According to r2SCAN+rVV10, the band of the Hf-O stretch of OH bonded to Hf (one mode per cell) at the reacting site before the step Hf-O-H* + Hf(NMe2)4 → Hf-O-Hf(NMe2)3* + HNMe2 (earlier: HfCl4 binds at O-H and loses Cl as HCl, then H2O replaces the grafted group's Cl with OH, releasing HCl (three times)) on α-cristobalite SiO2(101) surface with 4.9 single silanol groups per nm² (cell covering 1.6 square nanometres) (remark: not checked against measurements; less sure, as it couples to atoms that were held) has an infrared intensity per cell for polarization perpendicular to the surface of 100 km/mol.